At the LDA+SOC level, a 2D sheet of Re2S3Se (remark: doubtful: the cells may differ in a second way, such as a distortion that only some of them made, so their differences needn't come from the stated change) shows an electron work function of 4.68 eV. According to DFT-PBEsol, a 2D sheet of Mn2S2Se has an electron work function of 5.51 eV. According to DFT (LDA), a 2D sheet of Bi4GeSe8Sn (in-plane ε_xx = ε_yy = +2.4%) (remark: doubtful) has an electron work function of 5.65 eV. According to PW91, a 2D sheet of hafnium ditelluride (in-plane ε_xx = ε_yy = +2%) (remark: doubtful) has an electron work function of 4.78 eV. At the DFT-PBEsol level, a 2D sheet of S3Se3Sn2Ti (-1% uniaxial strain along the shortest lattice vector) (remark: doubtful) shows an electron work function of 5.87 eV. According to DFT-PBEsol, a 2D sheet of carbon (in-plane ε_xx = ε_yy = +2%) has an electron work function of 4.47 eV. At the DFT-PBE level, a sheet of Zn2In2S5 (+2% biaxial strain in its plane) (remark: doubtful) shows an electron work function of 4.05 eV. At the PBE+SOC level, a sheet of Pt2STe (remark: doubtful) shows an electron work function of 4.48 eV.